DFT results

With r2SCAN+rVV10, we obtain for the ligand transfer F* + Al(C2H5)3 → C2H5* + AlF(C2H5)2, which hands C2H5 to a top Zr atom (originally bonded to 6 F) on beta-ZrF4 (100) (simulation cell with a 1.54 nm² cross-section parallel to the surface) an atomic charge of the reacting Zr atom at the transition state from Bader analysis of 2.79 e, an atomic charge of the reacting F atom at the transition state from Bader analysis of -0.80 e, an atomic charge of the reacting Al atom at the transition state from Bader analysis of 2.41 e and an atomic charge of the reacting C atom at the transition state from Bader analysis of -0.66 e.